Mn2CoSi [F-43m] by r2SCAN => mean atomic volume 12.3 Å^3/atom
F₅Rb [I4₁/amd, #141] by PBEsol => mean atomic volume 16.7 Å^3/atom
In₃S [Imm2, #44] by r2SCAN => mean atomic volume 26.6 Å^3/atom
O₈TiZr₃ [P-43m, #215], +1.2% biaxial strain in the (001) plane by PBEsol => mean atomic volume 10.9 Å^3/atom